Calculated properties

Task: estimate the PBE0-D3(BJ) result for gaseous Si(NMe2)3(hfac) (hfac: hexafluoroacetylacetonato).
Answer: dipole moment 2.90 D, HOMO energy -6.47 eV, calculated HOMO-LUMO gap 3.92 eV, zero-point energy 834.2 kJ/mol, standard entropy at 298 K 736 J/(mol K) and harmonic wavenumber of the strongest infrared band 1242 cm-1

Task: estimate the detailed balance with unit sticking on rev-vdW-DF2 result for Ni(PF3)4 on the mixed nickel/silicon-terminated NiSi (111) surface (remark: this method missed its lab check on binding energies).
Answer: log10 of the desorption rate constant in s⁻¹ (200 °C) 12.6, log10 of the desorption rate constant in s⁻¹ (300 °C) 13.4 and log10 of the desorption rate constant in s⁻¹ (400 °C) 13.9

Task: estimate the rev-vdW-DF2//r2SCAN+rVV10 result for the removal of one surface atom as H2S(g) on monolayer MoS2, after adsorbing 5.7 H per nm² (1.40 nm² cell) (remark: not checked against measurements; an upper bound; this coverage is unstable against its neighbours, or a lower structure was missed).
Answer: removal energy (at the easiest site found, with any ligands taken from the surface) -1.59 eV

Q: What does HSE06 ΔSCF on r2SCAN+rVV10 geometries give for a surface As atom (bonded to Ga, and to 2 O of the adsorbate; 1.4 Å above the adsorbate-free surface's top heavy atom) beside reacted O3 (split into O2 (on As and Ga) and O (on Ga)) on clean (110) surface of GaAs (coverage 0.74 per nm²) (remark: its lab check passed, but had no case like this; its calibration, in a metal, may not carry over; other products may be lower; less sure, as electrons probably drifted into a level that the hole pulls down)?
A: The core-level As 3d5/2 binding energy (from the vacuum level of the adsorbate-free surface, calibrated to one measured line) is 47.84 eV.